a dielectric-dependent hybrid+SOC gives KTa0.25Nb0.75O3/KTaO3 on SrTiO3(001) a hole barrier from the first layer into the second of 0.158 eV, a calculated first layer's gap of 3.118 eV and a calculated second layer's gap of 3.854 eV.
HSE06+SOC gives Mg0.0625Cd0.125Zn0.8125O/Mg0.375Zn0.625O on ZnO(0001) (remark: this method failed a lab check: barrier for holes) a hole barrier from the first layer into the second of 0.357 eV.